| Compound | Symmetry | Functional | Remark | Magnetization M [Bohr magnetons per atom] |
|---|---|---|---|---|
| SiTe | P-3m1 | optB86b-vdW | - | 0.00 |
| HgIn4Te3 | No. 140 | r²SCAN+rVV10 | - | 0.00 |
| Hg3Pb4 | No. 8 | r²SCAN | - | 0.00 |
| GeSc2Te4 | No. 166 | HSE06 | - | 0.00 |
| KScTe2 | R-3m | HSE06 | - | 0.00 |
| La4Ni3Sb8 | I-42m | r²SCAN+rVV10 | - | 0.00 |
| Mg2Ni2Sn | No. 127 | r²SCAN | - | 0.00 |
| Al4GaSb5 | No. 44 | r²SCAN | - | 0.00 |
| Ba5Zn6 | No. 65 | r²SCAN+rVV10 | - | 0.00 |
| Cd4HgTe5 | No. 82 | r²SCANh | - | 0.00 |
| Ir6O18Sr5 | No. 204 | r²SCAN | - | 0.00 |
| IrSbTe | No. 198 | r²SCAN | - | 0.00 |
| Ho5GaS4 | I4/m | r²SCAN | 4f moments left out | 0.00 |
| MgO5Zr2 | No. 63 | HSE06 | - | 0.00 |
| Hf4NiP | No. 124 | r²SCAN | - | 0.00 |
| As7Pd12Pr2 | No. 147 | r²SCAN | 4f moments left out | 0.00 |